DFT results

According to GGA-PBEsol, FeP2S4 (C2/m, No. 12) has a B_0 of 47 GPa.

According to mBEEF, AuAl (P21/m) (+1% uniaxial strain along [001]) has a D(E) averaged from about 0.2 eV below to about 0.2 eV above E_F of 0.228 states/eV per atom.

According to r²SCAN, intermetallic TaRuCoAl (Pmmm, No. 47) has a cell volume per atom of 14.0 Å³ per atom.

According to PET-OMat-S (machine-learned potential), Y2S2Te (P-3m1, No. 164) (remark: without LO-TO splitting) has a highest phonon wavenumber at q = 0 (without LO–TO splitting) of 278 cm^-1.

According to SevenNet-0 (machine-learned potential), NiAgCu2 (P2/m) has a softest optical mode frequency at q = 0 (negative if unstable) of 50.32 cm^-1.

According to r²SCAN, BeLi2SiTe4 (I-42m, No. 121) has a ΔH_f of -0.57 eV/atom.

According to HSE06+D3(BJ), tellurium (Pnnm, No. 58) has a calculated VBM–CBM gap of 0.73 eV. Experiment gives Te (helical chains) a band gap of 0.33 eV.

According to GGA-PBEsol, Ba4RuAu (C2/m) has a Debye temperature from elastic constants of 101.0 K.

At the r2SCAN+D3(BJ) level, the lanthanum aluminum zirconium oxide La3Al15Zr5O37 (Cc, No. 9) (in the unit cell of La3Al15Ti5O37) (remark: doubtful: the cells may differ in a second way, such as a distortion that only some of them made, so their differences needn't come from the stated change) shows a calculated VBM–CBM gap of 4.15 eV.

According to PET-OMat-S (machine-learned potential), the strontium zinc bismuth hydride SrZnBiH (P3m1, No. 156) has a G_VRH of 23.56 GPa, a polycrystalline Young's modulus (Hill) of 58.71 GPa, an elastic tensor component C11 of 84.97 GPa, an elastic tensor component C12 of 29.50 GPa, an elastic tensor component C13 of 19.69 GPa and an elastic tensor component C33 of 52.06 GPa.

According to MACE-MPA-0 (machine-learned potential), intermetallic Fe4Co2PdNi (P4mm, No. 99) (uniaxial strain ε = +1% along [110]) (remark: doubtful: it relaxed to a cell whose proportions differ from the given one's by over 8%) has a cell volume per atom of 12.3 Å³ per atom.

At the HSE06 level, Al3N2As (I-4m2, No. 119) (+1.5% (001) biaxial strain) shows a calculated min. direct gap of 1.092 eV.